DFT results

[r2SCAN with spin-orbit coupling] Lu3YTeSe5 [P1]: split-off energy of the valence edge in r2SCAN = 0.583 eV, spin splitting at the valence edge in r2SCAN = 3 meV, Rashba coefficient of the valence edge in r2SCAN = 0.17 eV Å, share of the valence edge's spins on one axis in r2SCAN = 100 %, overall share of the valence edge's spins on one axis in r2SCAN = 99 %